Simulation summary

DFT (r2SCAN) gives La2Co2Ge2C (C2/m) an absolute value of the nuclear quadrupole coupling constant of cobalt of 37.0 MHz, a highest NQR transition frequency for Co of 7.56 MHz, a Vzz(Ge) of 9.20 ×10²¹ V/m², an electric field gradient asymmetry η at the germanium nucleus of 0.13, an absolute value of the nuclear quadrupole coupling constant of germanium of 43.6 MHz and a highest NQR transition frequency for Ge of 7.26 MHz.

DFT (r2SCAN) gives Ca2H2Te (I4/mmm) a me* (∥ ab) of 0.44 m_e and an electron m* (∥ c) of 0.45 m_e.

hybrid DFT (HSE06) gives Ba2MgFe2B2P4O18 (P1) a highest Fe on-site moment magnitude within atom-centered spheres of 3.41 μ_B.

DFT (r2SCAN) gives SrGe7N10 (Pc) a ΔEf of -0.26 eV per atom.